DFT results

crystal & symmetry & system & theory & remark & net spin within the atom's Voronoi cell [electrons] & l = 0 projected spin population in the atom's PAW sphere [electrons] & p-orbital spin population in the atom's PAW sphere [electrons] & atomic d spin population ρd (PAW sphere) [electrons] \\
\hline
HfSiO4 & I41/amd & Si on Hf's site next to Y on Hf's site, charge 0, spin 1/2, about Cs symmetry, nucleus: Y with 8 O at 2.20 to 2.50 Å, part of the defect, 2.5 Å from the atom with the most spin & HSE06 & a lower, rearranged state exists & -0.005 & -0.001 & -0.003 & -0.005 \\